DFT results

Calculations on AuScSe2 (I4_1/amd, #141) with DFT-PBE yield a formation enthalpy of -0.89 eV/atom. With rev-vdW-DF2, we obtain for Pb2CGe (P3m1, #156) a formation enthalpy of 1.01 eV/atom. With SevenNet-0 (machine-learned potential), we obtain for Mg2InAl3O8 (Cm, #8) a formation enthalpy of -2.64 eV/atom. Calculations on YSc2N3 (C2/m, #12) with DFT (LDA) yield a formation enthalpy of -2.45 eV/atom.